Computed values

| Crystal | Space group | Case | Functional | Remark | Result |
|---|---|---|---|---|---|
| TiMoN2 | P-3m1 | (10-10) surface, 9.8 Å film | DFT-PBEsol | - | mean nearest-neighbour (NN) spacing 2.077 Å; extent of the slab's atomic coordinates along the surface normal 8.603 Å; minimum atomic pair distance r_min 1.973 Å |
| ZrCuSiAs | P4/nmm | (100) surface, 7.3 Å film | DFT-PBEsol | - | mean nearest-neighbour (NN) spacing 2.481 Å; extent of the slab's atomic coordinates along the surface normal 5.988 Å; minimum atomic pair distance r_min 2.373 Å |
| orthorhombic NiPtGeSi(100) surface | Pmn21 | thickness t = 7.0 Å | DFT-PBEsol | - | mean nearest-neighbour (NN) spacing 2.326 Å; extent of the slab's atomic coordinates along the surface normal 5.595 Å; minimum atomic pair distance r_min 2.217 Å |
| altaite (PbTe) | - | (001) face, thickness t = 12.9 Å | DFT-PBEsol | - | mean nearest-neighbour (NN) spacing 3.049 Å; extent of the slab's atomic coordinates along the surface normal 9.716 Å; minimum atomic pair distance r_min 3.031 Å |
| trigonal AlCuCo(11-20) surface | P3m1 | thickness t = 4.0 Å | DFT-PBE | - | mean nearest-neighbour (NN) spacing 2.423 Å; extent of the slab's atomic coordinates along the surface normal 2.932 Å; minimum atomic pair distance r_min 2.219 Å |
| monoclinic Si2C3(001) surface | C2/m | thickness t = 8.4 Å | DFT-PBEsol | - | mean nearest-neighbour (NN) spacing 1.647 Å; extent of the slab's atomic coordinates along the surface normal 8.523 Å; minimum atomic pair distance r_min 1.354 Å |
| orthorhombic BiAlNiPd(110) surface | Pmn21 | thickness t = 10.5 Å | DFT-PBE | - | mean nearest-neighbour (NN) spacing 2.536 Å; extent of the slab's atomic coordinates along the surface normal 8.678 Å; minimum atomic pair distance r_min 2.404 Å |
| tetragonal CuSr2O4(001) surface | I4/mmm | thickness t = 6.2 Å | DFT-PBE | - | mean nearest-neighbour (NN) spacing 2.138 Å; extent of the slab's atomic coordinates along the surface normal 3.905 Å; minimum atomic pair distance r_min 1.952 Å |
| LaNi2Ge2 | I4/mmm | (100) surface, 8.3 Å film | DFT-r2SCAN | - | mean nearest-neighbour (NN) spacing 2.453 Å; extent of the slab's atomic coordinates along the surface normal 6.620 Å; minimum atomic pair distance r_min 2.312 Å |
| GdPd2P2 | I4/mmm | (100) surface, 4.1 Å film | DFT-PBE | - | mean nearest-neighbour (NN) spacing 2.480 Å; extent of the slab's atomic coordinates along the surface normal 2.058 Å; minimum atomic pair distance r_min 2.318 Å |
| InGaN2 | R3m | (11-20) surface, 6.8 Å film | DFT-PBE | - | mean nearest-neighbour (NN) spacing 1.963 Å; extent of the slab's atomic coordinates along the surface normal 5.466 Å; minimum atomic pair distance r_min 1.876 Å |
| tetragonal Ca3BN3(110) surface | P4/mmm | thickness t = 12.6 Å | DFT-PBE | - | mean nearest-neighbour (NN) spacing 1.898 Å; extent of the slab's atomic coordinates along the surface normal 10.13 Å; minimum atomic pair distance r_min 1.354 Å |
| monoclinic BiSbSeTe2 | C2/m | freestanding sheet, layer number N = 1 | PBE+D3(BJ) | - | mean nearest-neighbour (NN) spacing 2.983 Å; height difference Δz between the highest and lowest atoms 7.189 Å; cell length a 4.218 Å; unit cell dimension b 7.312 Å |
| NbVO5 | Pmn21 | (100) surface, 3.7 Å film | DFT-PBE | - | mean nearest-neighbour (NN) spacing 1.742 Å; extent of the slab's atomic coordinates along the surface normal 2.615 Å; minimum atomic pair distance r_min 1.611 Å |
| Fe2GaAs | P21 | (100) surface, 9.1 Å film | DFT (LDA) | doubtful | mean nearest-neighbour (NN) spacing 2.310 Å; extent of the slab's atomic coordinates along the surface normal 8.761 Å; minimum atomic pair distance r_min 2.259 Å |
| Ga2Al4Se3S3 | - | freestanding sheet | DFT-PBE | - | mean nearest-neighbour (NN) spacing 2.391 Å; height difference Δz between the highest and lowest atoms 4.775 Å; cell length a 6.404 Å; Al–neighbour distance averaged over the 4 closest atoms 2.427 Å; Ga–neighbour distance averaged over the 4 closest atoms 2.481 Å |
| monoclinic Al3PAsSb(010) surface | Cm | thickness t = 8.2 Å | DFT-PBEsol | - | mean nearest-neighbour (NN) spacing 2.415 Å; extent of the slab's atomic coordinates along the surface normal 6.998 Å; minimum atomic pair distance r_min 2.326 Å |
| hexagonal GaN(10-10) surface | - | thickness t = 5.5 Å | DFT-PBEsol | - | mean nearest-neighbour (NN) spacing 1.843 Å; extent of the slab's atomic coordinates along the surface normal 3.634 Å; minimum atomic pair distance r_min 1.818 Å |
| tetragonal IrLaP(110) surface | I41md | thickness t = 5.8 Å | DFT-PBEsol | - | mean nearest-neighbour (NN) spacing 2.499 Å; extent of the slab's atomic coordinates along the surface normal 4.164 Å; minimum atomic pair distance r_min 2.265 Å |
| ordoñezite (ZnSb2O6) | - | (001) face, thickness t = 9.3 Å | DFT-PBEsol | - | mean nearest-neighbour (NN) spacing 1.948 Å; extent of the slab's atomic coordinates along the surface normal 8.415 Å; minimum atomic pair distance r_min 1.884 Å |
| CuSnO2 | P4mm | sheet, 2 layers | PBE+D3(BJ) | - | mean nearest-neighbour (NN) spacing 2.025 Å; height difference Δz between the highest and lowest atoms 5.881 Å; average spacing between adjacent layers 4.328 Å |
| Pt2GeSi | Pmc21 | (010) surface, 6.1 Å film | DFT-PBE | - | mean nearest-neighbour (NN) spacing 2.387 Å; extent of the slab's atomic coordinates along the surface normal 4.520 Å; minimum atomic pair distance r_min 2.330 Å |
| orthorhombic WSeTe | Imm2 | freestanding sheet, layer number N = 1 | rev-vdW-DF2 | - | mean nearest-neighbour (NN) spacing 2.606 Å; height difference Δz between the highest and lowest atoms 3.691 Å; cell length a 3.424 Å; unit cell dimension b 5.916 Å |
| monoclinic MoAs2(100) surface | C2/m | thickness t = 15.8 Å | DFT-r2SCAN | - | mean nearest-neighbour (NN) spacing 2.553 Å; extent of the slab's atomic coordinates along the surface normal 14.12 Å; minimum atomic pair distance r_min 2.449 Å |